Calculated properties

We ran r²SCAN+rVV10 on Ia-3 Gd2O3(110) on Pnma YScO3(100) and found that its ideal work of separation (W_sep) is 1.78 J m⁻², its smallest cross-interface atomic separation is 2.03 angstrom and its potential step due to the interface dipole is -0.891 eV. When GaTe (20-1) (C2/m) contacted by MoP2 (010) (Cmc21) is calculated with r²SCAN+rVV10 with HSE06 band edges (remark: this method failed a lab check: a barrier's change between two metals on one substrate), the Schottky barrier Φ_n is 1.01 eV and the Schottky barrier Φ_p is 0.644 eV.